compound & symmetry & system & functional & remark & surface energy [J/m²] & measured \\
\hline
PdAl₂ & Fm-3m & (311) surface, film thickness 8.9 Å & LDA & doubtful: it includes the strain energy of another functional's geometry & 1.8 & - \\
TiO₂(B) & - & (001) surface, film thickness 12.5 Å & PW91 & doubtful: it includes the strain energy of another functional's geometry & 0.5 & TiO2 (rutile, P42/mnm): mean surface energy 2.2 J/m² (surface enthalpy) \\
W2GeSi3 & Amm2 & (010) surface, 4.6 Å film & PET-MAD-S 1.6 (machine-learned potential) & - & 2.1 & - \\
6H-ZnS & - & (10-10) surface, film thickness 4.4 Å & PET-OMAD-S (machine-learned potential) & - & 0.9 & - \\
InAl₂Sb₃ & P3m1 & (11-20) surface, film thickness 4.4 Å & PET-OMAD-S+D3(BJ) (machine-learned potential) & - & 0.7 & - \\
NiAs-type ScTe & P63/mmc & (10-10) surface, 3.5 Å film & PBEsol & - & 0.8 & - \\
Sc3AlN4 & C2/m & (010) surface, 6.2 Å film & PBEsol & - & 2.7 & - \\
α-CsCl & Pm-3m & (110) surface, film thickness 5.6 Å & r2SCAN & - & 0.2 & - \\
Mg2PCl & P-6m2 & (11-20) surface, 13.4 Å film & LDA & doubtful: it includes the strain energy of another functional's geometry & 0.4 & - \\
TiGeO₄ & Cmmm & (010) surface, film thickness 6.5 Å & PBE & - & 0.6 & - \\
TiSiO₄ & I4₁md & (110) surface, film thickness 6.6 Å & rigid-ion Morse (force field) & - & 1.5 & - \\
B20 NiSi & P2₁3 & (001) surface, film thickness 8.9 Å & PET-OMat-S (machine-learned potential) & - & 0.8 & - \\
LuOs₂Si₂ & I4/mmm & (100) surface, film thickness 8.2 Å & PBEsol & - & 2.7 & - \\
CuPt-ordered In₂SbAs & R3m & (11-20) surface, film thickness 8.9 Å & PET-MAD-S 1.6 (machine-learned potential) & - & 0.5 & - \\
Ti₂CN & R-3m & (11-20) surface, film thickness 4.5 Å & PBEsol & - & 3.6 & - \\
TiMo & Cmmm & (010) surface, 11.7 Å film & PBE & - & 2.2 & - \\
chalcopyrite CuGaSe₂ & - & (110) surface, film thickness 6.0 Å & PET-OMAD-S (machine-learned potential) & - & 0.4 & - \\
NiRu & P4/mmm & (110) surface, film thickness 9.0 Å & vdW-DF-cx & doubtful: it includes the strain energy of another functional's geometry & 3.1 & - \\
PtGe₂ & Pnnm & (001) surface, film thickness 5.8 Å & LDA & doubtful: it includes the strain energy of another functional's geometry & 1.3 & - \\
CuGaAl & F-43m & (110) surface, film thickness 12.2 Å & PBE+D4 & doubtful: it includes the strain energy of another functional's geometry & 1.5 & - \\
MnPtSb & F-43m & (110) surface, 11.0 Å film & r2SCAN+rVV10 & doubtful: it includes the strain energy of another functional's geometry & 1.3 & - \\
Sc₂GaAlN₄ & P4/mmm & (110) surface, film thickness 10.8 Å & SCAN & doubtful: it includes the strain energy of another functional's geometry & 1.1 & - \\
δ1-MoN & - & (11-20) surface, film thickness 12.8 Å & PBEsol & - & 2.2 & - \\
InGa₃As₂Sb₂ & P3m1 & (11-20) surface, film thickness 4.3 Å & r2SCAN & - & 0.4 & - \\
FeTeSe & Pmn2₁ & (100) surface, film thickness 3.7 Å & SevenNet-0+D3(BJ) (machine-learned potential) & - & 0.9 & - \\
MgZn₃O₄ & R3m & (11-20) surface, film thickness 4.8 Å & PBE & doubtful: it includes the strain energy of another functional's geometry & 1.1 & - \\
PdNiGe₂ & Pmn2₁ & (100) surface, film thickness 5.3 Å & MACE-MPA-0 (machine-learned potential) & - & 1.1 & - \\
GaBSb2 & R3m & (11-20) surface, 4.0 Å film & PBE & - & 0.3 & - \\
InAlN₂ & I-42d & (110) surface, film thickness 10.0 Å & PET-OMAD-S (machine-learned potential) & - & 1.9 & - \\
Sc3InAlN5 & I4mm & (110) surface, 4.4 Å film & LDA & doubtful: it includes the strain energy of another functional's geometry & 1.3 & - \\
In₄GaPAs₄ & R3m & (11-20) surface, film thickness 4.2 Å & SevenNet-l3i5 (machine-learned potential) & - & 0.4 & - \\
WMoGeSi₃ & Amm2 & (010) surface, film thickness 9.1 Å & WC & doubtful: it includes the strain energy of another functional's geometry & 2.3 & - \\